{"formula": "K2TeS2", "sg": "No. 36", "xc": "HSE06", "E_form [eV per atom]": -0.89}
{"formula": "Hf3Co4Zn", "sg": "R-3m", "xc": "HSE06", "remark": "doubtful", "E_form [eV per atom]": -0.41}
{"formula": "Zr3C2N", "sg": "No. 139", "xc": "PET-OMAD-S (machine-learned potential)", "E_form [eV per atom]": -1.33}
{"formula": "K2CdGeSe4", "sg": "No. 82", "xc": "SevenNet-0+D3(BJ) (machine-learned potential)", "E_form [eV per atom]": -0.81}
{"formula": "BaSrCuO2Se", "sg": "I4/mmm", "xc": "PBEsol", "E_form [eV per atom]": -1.85}
{"formula": "CsLiCdO2", "sg": "C2/m", "xc": "PBEsol", "E_form [eV per atom]": -1.36}
{"formula": "InGa4P4Sb", "sg": "R3m", "xc": "SG4", "E_form [eV per atom]": -0.22}
{"formula": "Ti2VAlC2", "sg": "No. 156", "xc": "HSE06", "remark": "doubtful: it includes the strain energy of another functional's geometry", "E_form [eV per atom]": -0.84}
{"formula": "LaLuH4", "sg": "No. 129", "case": "periodic 2/2 multilayer", "xc": "PBEsol", "E_form [eV per atom]": -0.69}
{"formula": "TaNb2Mn", "sg": "No. 71", "xc": "LDA", "E_form [eV per atom]": -0.03}
{"formula": "Mg8SeTe7", "sg": "No. 156", "xc": "r2SCAN+rVV10", "E_form [eV per atom]": -1.07}
{"formula": "Ti4AuAg", "sg": "No. 65", "xc": "HSE06", "E_form [eV per atom]": -0.21}
{"formula": "Cu2CrS4", "sg": "No. 121", "xc": "LDA", "remark": "doubtful: it includes the strain energy of another functional's geometry", "E_form [eV per atom]": -0.46}
{"formula": "LaRh2Si2N", "sg": "No. 139", "xc": "MS0", "E_form [eV per atom]": -1.14}
{"formula": "Mg3HfZr5N3", "sg": "No. 8", "xc": "PBEsol", "E_form [eV per atom]": -0.97}
{"formula": "Hf2MnVPt4", "sg": "Cmmm", "xc": "AM05", "remark": "doubtful: it includes the strain energy of another functional's geometry", "E_form [eV per atom]": -0.70}